Relaxed structures from a DFT study of the reaction SiH3CH3* → CH3* + SiH3* on Si-terminated CoSi2(111) precovered with 1.8 PF3 per nm²

They can include metastable forms and reference structures, such as a clean host or a free molecule. Learned potentials proposed many of the starting structures, and made any amorphous part.

A slab (Co36F6P2Si72), relaxed in rev-vdW-DF2 with the first 54 atoms held:
116
Lattice="11.3475 0 0 -5.6737 9.8272 0 0 0 30" pbc="T T F"
Si 0 2.184 6
Si 3.783 2.184 6
Si 7.565 2.184 6
Si -1.891 5.46 6
Si 1.891 5.46 6
Si 5.674 5.46 6
Si -3.782 8.735 6
Si 0 8.735 6
Si 3.783 8.735 6
Co 1.891 1.092 6.772
Co 5.674 1.092 6.772
Co 9.456 1.092 6.772
Co 0 4.368 6.772
Co 3.783 4.368 6.772
Co 7.565 4.368 6.772
Co -1.891 7.643 6.772
Co 1.891 7.643 6.772
Co 5.674 7.643 6.772
Si 0 0 7.544
Si 3.783 0 7.544
Si 7.565 0 7.544
Si -1.891 3.276 7.544
Si 1.891 3.276 7.544
Si 5.674 3.276 7.544
Si -3.783 6.552 7.544
Si 0 6.552 7.544
Si 3.783 6.552 7.544
Si 1.891 1.092 9.088
Si 5.674 1.092 9.088
Si 9.456 1.092 9.088
Si 0 4.368 9.088
Si 3.783 4.368 9.088
Si 7.565 4.368 9.088
Si -1.891 7.643 9.088
Si 1.891 7.643 9.088
Si 5.674 7.643 9.088
Co 0 0 9.861
Co 3.783 0 9.861
Co 7.565 0 9.861
Co -1.891 3.276 9.861
Co 1.891 3.276 9.861
Co 5.674 3.276 9.861
Co -3.783 6.552 9.861
Co 0 6.552 9.861
Co 3.783 6.552 9.861
Si 0 2.184 10.633
Si 3.783 2.184 10.633
Si 7.565 2.184 10.633
Si -1.891 5.46 10.633
Si 1.891 5.46 10.633
Si 5.674 5.46 10.633
Si -3.782 8.735 10.633
Si 0 8.735 10.633
Si 3.783 8.735 10.633
Si 7.582 0.018 12.187
Si -1.857 3.259 12.186
Si 1.905 3.269 12.174
Si 5.67 3.259 12.186
Si -0.005 6.532 12.187
Si 3.818 6.533 12.188
Si -3.768 6.566 12.186
Si -5.659 9.822 12.174
Si -1.874 9.82 12.174
Co 1.907 5.453 12.917
Co 0.017 8.728 12.916
Co 3.798 8.729 12.917
Co 0.039 2.164 12.961
Co 3.771 2.162 12.962
Co 7.58 2.211 12.962
Co -1.905 5.437 12.962
Co 5.716 5.438 12.962
Co -3.767 8.76 12.962
Si 5.685 1.087 13.693
Si 9.469 1.087 13.695
Si 0.013 4.363 13.695
Si 3.793 4.362 13.694
Si -1.879 7.641 13.693
Si 1.903 7.639 13.681
Si 5.686 7.642 13.694
Si 1.901 1.09 13.761
Si 7.575 4.365 13.788
Si 1.897 5.488 15.206
Si 0.03 8.723 15.205
Si 3.764 8.722 15.206
Si 0.056 2.156 15.263
Si 3.737 2.156 15.264
Si 7.57 2.207 15.275
Si 5.699 5.45 15.274
Si -1.904 5.451 15.274
Si -3.778 8.796 15.264
Co 5.677 1.095 15.989
Co 9.461 1.094 15.992
Co 0.005 4.369 15.992
Co 3.788 4.37 15.991
Co -1.888 7.646 15.989
Co 1.896 7.645 16.002
Co 5.679 7.645 15.992
Co 1.895 1.095 16.39
Co 7.57 4.37 16.391
Si -1.797 3.226 16.645
Si 5.587 3.225 16.644
Si -3.778 6.661 16.643
Si 1.895 3.397 16.667
Si 0.01 6.56 16.673
Si 3.777 6.559 16.674
Si -1.787 9.772 16.667
Si 1.893 9.821 16.673
Si 5.575 9.771 16.668
P 1.89 1.094 18.458
P 7.566 4.379 18.46
F 6.381 5.067 19.249
F 0.705 1.777 19.253
F 3.073 1.776 19.257
F 7.565 3.014 19.257
F -2.596 5.065 19.251
F -3.785 9.552 19.25
